First-principles data

Formula & Case & Method & Remark & net growth per cycle (GPC) of Mo at 100 °C [atoms/nm²] & net growth per cycle (GPC) of Mo at 200 °C [atoms/nm²] & net growth per cycle (GPC) of Mo at 300 °C [atoms/nm²] & net growth per cycle (GPC) of Mo at 400 °C [atoms/nm²] \\
\hline
thermal ALD of molybdenum films on Mo(111) from MoOCl$_{4}$, with O$_{2}$ as the second reactant & doses: 10 Pa for 2 s then 100 Pa for 10 s, with 5 s purges & a mean-field microkinetic model on RPBE//rev-vdW-DF2 (worse than guessing on published processes) & this model missed its lab check; saturation is unsure, as dense layers rebuild the surface; no growth of Mo, with solid Mo4O11 favoured; that may be false, as this functional puts deposition too far uphill & 0.00 & 0.00 & 0.00 & 0.00 \\